r²SCAN+rVV10 predicts that initially bare amorphous InGaZnO4, after adsorbing 12.0 HCl per nm² (1.16 nm² cell) (remark: a rebuilt layer, which a real surface needn't reach; one patch of a glass that a learned potential made) has a mean Bader charge before modification of surface Zn bonded to 2 Cl of the added atoms of 1.28 e, a final-state mean Bader charge of surface zinc bonded to 2 added Cl of 1.28 e, a mean Zn–O back-bond length before modification, for back bonds that stay intact, surface Zn bonded to 2 of the added Cl of 1.825 Å and an avg. Zn-O back bond length, modified surface, intact bonds, surface Zn with 2 added Cl of 1.989 Å.
r²SCAN ΔSCF on r²SCAN+rVV10 geometries predicts that a C atom (in C5H7NiO2; bonded to 3 H and C; one of 2 alike) of the adsorbed product of the step Si-H* + Ni(acac)2 → Si-Ni(acac)* + Hacac on H-terminated Si(100)-(2×1) (one H per dimer atom) (adsorbate coverage of 0.85 per nm²) (remark: its lab check passed, but had no case like this; the product may have lower forms) has a binding energy Eb of the carbon 1s level with respect to the vacuum level of the surface without adsorbates (calibrated to one measured line) of 289.72 eV.
HSE predicts that B_N in c-boron nitride (spin magnetic moments of 0 and 1 μB in charge states +2 and +1, respectively) (remark: the spin is unsure; such values missed their lab check) has a PL FWHM (0 K, electron capture, initial charge +2) of 0.58 eV.
r²SCAN predicts that a Zn atom (with a share of the trapped electrons; neighbours O at 1.99, 2.03 and 2.07 Å; nearest metal Ga at 2.49 Å; 1.48 Å from the defect) at an O vacancy with one H 3.6 Å away (charge -1; as H on metal; the missing O was bonded to 3 In and 1 Ga; the metals nearest to the vacant site are Zn at 1.5 Å, Ga at 1.6 Å, In at 2.5 Å, Zn at 2.8 Å and Zn at 3.5 Å) in amorphous In-Ga-Zn oxide (In:Ga:Zn = 3:1:2) (remark: a learned potential made the glass; it may ionize in a larger cell; metals trap two of the electrons, and in HSE06 such forms are almost never as stable as charge +1) has an increase in s-electron count within the atomic sphere relative to the same atom without the defect of 0.06.
PBEsol on r²SCAN+rVV10 geometries predicts that a shorted capacitor of wurtzite Al0.86Sc0.14N (0001) between N-ended TaN(111) electrodes (8 cation planes thick, ordered alloy with zigzag chains of the rarer cation, rock-salt TaN strained to fit the film, abrupt single-domain model) (remark: the same calculation in HSE06 missed its lab check; an electrode reconstructed) has an electron SBH at the interface on the tail side of the polarization vector of 2.08 eV, an electron barrier Φe at the interface with positive bound polarization charge of 2.01 eV, a hole injection barrier at the electrode from which the polarization points away of 1.28 eV and a φBp at the interface where P points from the film into the electrode of 1.35 eV.
LC-ωPBE-D3(BJ)/SMD//B3LYP-D4 gives aqueous-phase scission of the silicon–oxygen bond in Si(OSiH3)(OH)2-OSiH3 (a molecular model for SiO2) by the HF2⁻ ion (+1 explicit H2O, [etchant] = 1 M, associative route) (remark: this method missed its lab check; the change with temperature is unreliable; with so few waters the barrier may be far off) a decadic logarithm of the Eyring–Polanyi rate per bond in s⁻¹ at 80 °C with etchant at 1 mol dm⁻³ of 4.2.
r²SCAN predicts that Ni replacing Ru at the Σ7 (321) symmetric tilt boundary about [-111] in CsCl-type RuAl (solute on the Ru site 2.1 Å away from the interface plane, boundary area of 1.00 nm² per solute atom) (remark: not checked against measurements) has an E_seg relative to a substitutional site in bulk RuAl (negative if bound) of -0.14 eV.
r²SCAN gives an O atom (bonded to 1 In and 2 Ga; 3.98 Å from the defect) at interstitial H (charge +1; as a hydroxyl; nearest metals In at 2.4 Å, Ga at 2.4 Å, Ga at 2.5 Å, In at 2.6 Å and In at 3.8 Å) in a-InGaO (In:Ga = 1:1) (remark: not checked against measurements; a learned potential made the glass; without the cell's charged background, about 0.2 eV higher per unit of positive charge; with the core hole its sign may differ) an initial-state chemical shift of the O 1s binding energy from its mean in the defect-free film of 0.20 eV and a defect-induced initial-state shift in the O 1s binding energy of the same atom of 0.10 eV.
DLPNO-CCSD(T)/CBS//B3LYP-D4 plus ωB97M-V/SMD solvation predicts that the aqueous cleavage of the Si-Si bond of Si(SiH3)(OH)2-SiH3 (a cluster model of silicon) by OH⁻ (4 further explicit waters, etchant at 1 mol/L, associative path) (remark: this method missed its lab check; in ωB97M-V/SMD it lies below a neighboring minimum, so is no barrier from that side) has a Gibbs energy change from the separated reactants to transition state 2 (Si–Si bond scission) at 25 °C of 16.0 kJ/mol.
r²SCAN predicts that an O vacancy near the interface of Al2SiO5 on GaN(0001) (3.7 Å into the amorphous Al2SiO5 from interface 2, the N face, (000-1), of GaN against Al2SiO5, at a site bonded to 1 Al + 1 Si, Fermi level at the VBM of GaN, against O2 molecules) (remark: one site in one model; includes a wider rearrangement of the stack; not converged with the cell's size; not checked against measurements) has a formation energy, charge state 0 of 5.34 eV.
LAK ΔSCF on r²SCAN geometries predicts that an O atom (neighbours Ga at 1.91 Å (which has 4 O), Zn at 2.02 Å (4 O), Zn at 2.15 Å (4 O), In at 2.18 Å (5 O); 2.38 Å from the defect) at an O vacancy (charge +2; the missing O was bonded to 1 In, 1 Ga and 2 Zn; nearest metals Ga at 2.1 Å, Zn at 2.4 Å, In at 2.6 Å, Zn at 2.8 Å and In at 3.1 Å) in amorphous In-Ga-Zn oxide (In:Ga:Zn = 2:1:2) (remark: not checked against measurements; a learned potential made the glass; includes a lasting rearrangement of the glass; without the cell's charged background, about 0.2 eV higher per unit of positive charge) has an O 1s XPS binding energy shift vs. the mean over O atoms in the defect-free film of 1.10 eV.
ωB97X-D3(BJ) predicts that the gas-phase ligand-exchange TS for TaF5 + In(CH3)3 → Ta(CH3)F4 + In(CH3)2F (2-step reaction in the singlet state, step 2) has an In–F distance (bond formed in the reaction) of 2.15 Å and a Mayer bond order of the new In–F bond made by the reaction of 0.32.
PBEsol on rescaled r²SCAN geometries predicts that cleavage on the (111) plane of lead monotelluride (space group Fm-3m) (cleaved between atomic layers 1.89 Å apart, one surface Te-terminated and the other Pb-terminated) (remark: not checked against measurements; may be of another magnetic state) has a rigid-block cohesive strength estimated at the separation of maximum traction in r2SCAN of 9.96 GPa.
HSE gives a nearest-neighbor C_Si–F_C pair in 4H-carborundum (space group P63mc) (4H polytype, charge 0, spin 1/2, on the hexagonal site of Si and the quasi-cubic site of C, about Cs symmetry, nucleus: Si with 4 C at 1.88 to 1.90 Å, 2.64 Å from the atom with the most spin, mean of 2 alike) (remark: the isotropic part lacks core polarization) a ²⁹Si A-tensor principal component of least magnitude of -56.2 MHz, a ²⁹Si hyperfine parameter A2 (principal values ordered by magnitude) of -58.0 MHz and a largest-magnitude principal value of the ²⁹Si hyperfine tensor of -67.2 MHz.
GGA-PBEsol predicts that vacancy-compensated Ba-doped Pca2₁ Hf0.5Zr0.5O2, Ba on 6.25% of cation sites and vacancies on 3.12% of O sites (coherent with the (111) plane of the polar phase at 0% biaxial strain, in its own most stable orientation, one SQS supercell (Hf15Zr15Ba2O62)) (remark: not checked against measurements) has a shortest cell edge in the pseudocubic setting of 5.033 Å, a pseudocubic lattice parameter bpc, with apc ≤ bpc ≤ cpc of 5.113 Å and a long-axis lattice parameter of the pseudocubic cell of 5.286 Å.
r²SCAN with a full core hole gives an O atom (neighbours Zn at 1.91 Å (which has 4 O), Zn at 1.96 Å (3 O), Zn at 2.03 Å (4 O), In at 2.16 Å (5 O); 2.51 Å from the defect) at an O vacancy (charge 0; the missing O was bonded to 1 In and 3 Zn; nearest metals Zn at 1.7 Å, Zn at 1.7 Å, Zn at 1.7 Å, In at 2.5 Å and In at 3.4 Å) in a-InZnO (In:Zn = 1:5) (spectral broadening 1 eV, measured ZnO peak used as the energy calibration standard) (remark: not checked against measurements; a learned potential made the glass) an O K-edge absorption intensity at the top of peak 1 of 2 (as a cross section) of 0.96 Mb and an O K-edge absorption cross section at the 2nd of 2 peaks of 1.03 Mb.
harmonic transition-state theory on optB88-vdW//rev-vdW-DF2 predicts that cleavage of RuCl2(CO)3* into RuCl(CO)3* and Cl* on CsCl-structured RuSi(110) with Ru/Si termination and 10.3 preadsorbed H per nm² (in-plane cell area 0.97 nm²) (remark: the same calculation in rev-vdW-DF2 missed its lab check on clean surfaces' barriers; may be too fast, as any rise to the separated fragments isn't counted) has a decadic logarithm of the forward rate coefficient in s⁻¹ at 200 °C of 9.3, a decadic logarithm of the forward rate coefficient in s⁻¹ at 300 °C of 10.0, a decadic logarithm of the forward rate coefficient in s⁻¹ at 400 °C of 10.5 and a log10 of the unblocked reaction probability per gas-surface encounter at 300 °C (no blocking by the layer) of 0.0.
HSE gives a nearest-neighbor Ga_Al–Cu_i pair in α-aluminum(III) oxide (space group R-3c) (charge +2, spin 1/2, about C1 symmetry, nucleus: O with 1 Cu at 1.91 Å and 4 Al at 1.91 to 2.09 Å, 1.91 Å from the atom with the most spin) a site-projected net spin of p character (PAW sphere) of 0.073 electrons.
PBEsol on HSE06 geometries gives Bi_Hf in hafnium(IV) silicate (space group I41/amd) (charge 0, spin 1/2, about D2d symmetry, nucleus: Hf with 8 O at 2.09 to 2.26 Å, 6.6 Å from the atom with the most spin, mean of 4 alike) (remark: the isotropic part lacks core polarization) an isotropic hyperfine coupling constant of ¹⁷⁷Hf of 5.15 MHz and a ¹⁷⁷Hf dipolar HFC A_dip (A∥ = A_iso + 2A_dip) of 0.46 MHz.
DD-RSH-CAM predicts that Pt_i in calcium difluoride (space group Fm-3m) has a shortest Pt–F bond length, q = +2 of 2.17 Å, a shortest Pt–F bond length, q = +1 of 2.24 Å, a shortest Pt–F bond length, q = 0 of 1.97 Å and a shortest Pt–Ca bond length, q = -2 of 2.53 Å.
r²SCAN ΔSCF on r²SCAN+rVV10 geometries predicts that a C atom (in C4H12N2Sb; bonded to 3 H and N; one of 4 alike) of the adsorbed product of the step O-H* + Sb(NMe2)3 → O-Sb(NMe2)2* + HNMe2 on α-cristobalite SiO2(101) slab with single (Q3) silanols at a coverage of 4.9 nm⁻² (adsorbate coverage of 0.61 per nm²) (remark: its lab check passed, but had no case like this; the product may have lower forms; less sure, as electrons probably drifted into a level that the hole pulls down) has a binding energy Eb of the carbon 1s level with respect to the vacuum level of the surface without adsorbates (calibrated to one measured line) of 291.07 eV.
r²SCAN ΔSCF on r²SCAN+rVV10 geometries gives a C atom (in C8H25HfN4; bonded to 3 H and N; one of 8 alike) of reacted Hf(NMe2)4 (turned into C8H25HfN4 (with H from the slab, on In and O)) on hydroxylated bixbyite In2O3(111) surface with 3.4 bridging OH groups per nm² (adsorbate coverage of 0.56 per nm²) (remark: not checked against measurements; other products may be lower) a core-level C 1s binding-energy shift relative to C bonded to 3 H and N in gaseous Hf(NMe2)4, a mean over 8 such atoms of -1.10 eV, an initial-state part of the C 1s shift relative to C bonded to 3 H and N in gaseous Hf(NMe2)4, a mean over 8 such atoms of -0.19 eV and a relaxation part of the C 1s core-level binding-energy shift relative to C with 3 H and N neighbors in isolated gas-phase tetrakis(dimethylamino)hafnium, averaged over 8 such atoms of -0.91 eV.
binary-encounter-Bethe (BEB) theory on G0W0 levels//ωB97X-D3(BJ) gives gaseous Ge(OH)(iPr-amd) (name: (N,N'-diisopropylacetamidinato)(hydroxo)germanium) (remark: this method missed its lab check) a peak electron-impact total ionization cross section (TICS) of 32.6 Å².
r²SCAN ΔSCF on HSE06 geometries predicts that a Zn atom (bonded to 4 O at 1.88 to 2.02 Å; 1.5 Å from the defect's centre; 2.3 Å into the amorphous In3GaZn2O8 from the interface) at an In vacancy with added H (charge -2; 2.3 Å into the amorphous In3GaZn2O8 from the interface) in a stack of bilayer of a-Al2O3 on top of a-In3GaZn2O8 (remark: atoms' shifts narrowly missed their lab check; one small model of the interface; includes a wider rearrangement of the stack; atoms move off their sites) has a Zn 2p XPS peak shift toward higher binding energy from the average position inside the amorphous In3GaZn2O8 before the defect is introduced of -0.49 eV.
r²SCAN+rVV10 predicts that a surface O atom (bonded to H and Hf, and to In of the adsorbate; 2.1 Å below the adsorbate-free surface's top heavy atom; one of 2 alike) beside intact adsorbed InCl3 on am-HfO2 with a surface OH concentration of 6.7 per nm² (adsorbate coverage of 0.84 per nm²) (remark: one small patch, and a learned potential made the glass) has an O-H bond distance of 0.97 Å, an O-Hf bond distance of 2.21 Å and a r(O_surf–In_ads) of 2.11 Å.
r²SCAN predicts that interstitial C (C_i) diffusion in zirconium disilicide (space group Cmcm) (migration saddle of highest energy along [001], C surrounded by 2 Si and 1 Zr, off-site Si host atoms) has a QTAIM atomic charge q(C) of -2.08 e and a Bader atomic volume of carbon of 13.6 Å³.
HSE predicts that an interstitial H defect in the near-interface region of an amorphous Al2O3/bixbyite In2O3(001) stack (2.3 Å into the bixbyite In2O3 from interface 1, bonded to 1 O at charge +1, bonded to 2 In at charge -1, Fermi level at the VBM of bixbyite In2O3, against H2 molecules) (remark: one site in one model; not checked against measurements) has a formation energy, charge state +1 of -2.78 eV and a formation energy, charge state 0 of 2.63 eV.
ωB97M-V//ωB97X-D3(BJ) predicts that the encounter complex in the gas-phase protolytic reaction of Ta(OH)3Br2 with H2O yielding Ta(OH)4Br and HBr (2S+1 = 1) (remark: not checked against measurements) has an enthalpy at 298 K with respect to the infinitely separated reactants of -68.4 kJ/mol.
r²SCAN with HSE06 band edges gives Ru_La in rhombohedral lanthanum aluminium oxide (space group R-3c) a no-phonon line energy for hole trapping by the defect in charge state -1 of 2.76 eV, a lattice relaxation energy for hole capture by the -1 charge state of 0.97 eV, an average phonon energy for hole capture in charge state -1 of 62 meV, a HR factor S, lower limit (h⁺ capture, charge state -1) of 15.5, a classical activation barrier to radiationless hole capture at a centre of charge -1 of 0.82 eV and a free-to-bound emission linewidth at 300 K (hole capture in charge state -1) of 0.63 eV.
PBEsol ΔSCF on r²SCAN+rVV10 geometries gives a C atom (in C2H6N; bonded to 3 H and N; one of 2 alike) of reacted Sn(NMe2)4 (split into C6H18N3Sn (on Al) and C2H6N (on Al)) on pristine Al(111) (adsorbate coverage of 0.91 per nm²) (remark: not checked against measurements; other products may be lower) a vacuum-referenced C 1s binding-energy shift (using the adsorbate-free surface work function) relative to C bonded to 3 H and N in gaseous Sn(NMe2)4 of -1.42 eV.
HSE06 on r²SCAN geometries gives an O atom (bonded to 2 In and 2 Zn; 3.37 Å from the defect) at interstitial H (charge -1; as a hydroxyl; nearest metals Zn at 2.4 Å, Zn at 2.5 Å, Zn at 2.6 Å, Zn at 2.8 Å and In at 3.3 Å) in a-InZnO (In:Zn = 1:1) (remark: such values missed their lab check; a learned potential made the glass; it may ionize in a larger cell; metals trap two of the electrons, and in HSE06 such forms are almost never as stable as charge +1) a NQCC C_Q for ¹⁷O of -1.03 MHz.
RPBE predicts that Mo-Si divacancy in moly disilicide (space group I4/mmm) (remark: the same calculation in r2SCAN missed its lab check on diffusion in compounds; a lower path may exist; uses lower magnetic states in which it wasn't relaxed; may not be converged with the cell's size) has a sum of defect formation energy and basal-plane migration barrier, stoichiometric crystal at 300 °C of 7.28 eV and an activation energy for diffusion along c (formation + migration), stoichiometric crystal at 300 °C of 8.16 eV.